First-principles data

## Ba4CuSb3O12 (#229)
r²SCAN results
average Ba vibrational frequency ω_av: 106 cm⁻¹
average Cu vibrational frequency ω_av: 114 cm⁻¹
average Sb vibrational frequency ω_av: 227 cm⁻¹
average O vibrational frequency ω_av: 360 cm⁻¹

## sulvanite Cu3NbTe4 (P-43m), electrons
r²SCAN with spin–orbit coupling results
remark: The undoped crystal's own electrons and holes change the coefficient by 10 μV/K or more up to 10¹⁸ per cm³ at 900 K, and the second set's often at heavier doping and lower temperature too. Those values hang on the gap, and on giving electrons and holes the same relaxation time. r2SCAN usually makes a gap too narrow. HSE06 gives these bands a gap of 1.41 eV
Seebeck coefficient (1e+18 cm⁻³ doping, 900 K): -400 uV/K
Seebeck coefficient (1e+19 cm⁻³ doping, 900 K): -540 uV/K
Seebeck coefficient (1e+20 cm⁻³ doping, 900 K): -349 uV/K
Seebeck coefficient (1e+21 cm⁻³ doping, 900 K): -163 uV/K

## Mg2Si2As3P (C2)
r²SCAN results
average on-site force constant of Mg: 95 N/m
average on-site force constant of Si: 216 N/m
average on-site force constant of As: 167 N/m
average on-site force constant of P: 180 N/m

## chalcopyrite MgGeSb2, holes
HSE06 with spin–orbit coupling results
peak τ-scaled power factor σS²/τ at 300 K: 4.5 ×10¹⁰ W/(m K² s)
peak τ-scaled power factor σS²/τ at 600 K: 14 ×10¹⁰ W/(m K² s)
peak τ-scaled power factor σS²/τ at 900 K: 26 ×10¹⁰ W/(m K² s)

## MgAg4Zn4 (I4/mmm)
r²SCAN results
temperature coefficient of resistivity at 300 K: 0.35 % per K
electrical resistivity at 77 K: 1.2 uOhm cm
lowest 8 nm nanowire resistivity among the three axes at 300 K: 14 uOhm cm
current-weighted MFP at 300 K: 16 nm
Drude scattering time τ at 300 K: 11 fs
electronic part of the thermal conductivity at 300 K derived from the electrical resistivity via the W–F law: 120 W/m·K

## WMoTe2Se2 (#156)
r²SCAN+rVV10 results
average W vibrational frequency ω_av: 154 cm⁻¹
average Mo vibrational frequency ω_av: 216 cm⁻¹
average Te vibrational frequency ω_av: 146 cm⁻¹
average Se vibrational frequency ω_av: 187 cm⁻¹

## PdGeS3 (#12)
r²SCAN+rVV10 and r²SCAN results
position of the strongest Raman peak: 134 cm⁻¹
percent area of the most intense Raman band: 18
scattering efficiency per unit path length and solid angle of the strongest Raman peak: 3200 ×10⁻⁹ per cm per sr
sum of the scattering efficiencies of all Raman lines: 18000 ×10⁻⁹ per cm per sr
orientationally averaged clamped-ion permittivity: 7.17

## Ba2Ni3O8 (#12), holes
r²SCAN+U with spin–orbit coupling results
remark: The undoped crystal's own electrons and holes change the coefficient by 10 μV/K or more up to 10¹⁸ per cm³ at 600 K and up to 10¹⁹ at 900 K, and the second set's often at heavier doping and lower temperature too. Those values hang on the gap, and on giving electrons and holes the same relaxation time. HSE06 gives these bands a gap of 2.23 eV
peak τ-scaled power factor σS²/τ at 300 K: 11 ×10¹⁰ W/(m K² s)
peak τ-scaled power factor σS²/τ at 600 K: 15 ×10¹⁰ W/(m K² s)
peak τ-scaled power factor σS²/τ at 900 K: 16 ×10¹⁰ W/(m K² s)